## WNbTaHfC4 in #8
PET-OMat-S (machine-learned potential) results
ΔH_f: -0.52 eV/atom